{"compound": "amorphous indium-gallium oxide (1:1 In:Ga)", "system": "O atom (bonded to 2 In and 1 Ga; to 3 In and 1 Ga without the defect; 2.07 Å from the defect) at an O vacancy (charge +2; the missing O was bonded to 4 In; nearest metals In at 2.1 Å, In at 2.2 Å, In at 2.5 Å, In at 2.7 Å and Ga at 3.7 Å)", "method": "HSE06 on r2SCAN geometries", "remark": "such values missed their lab check; a learned potential made the glass", "NQCC C_Q for ¹⁷O [MHz]": 5.13}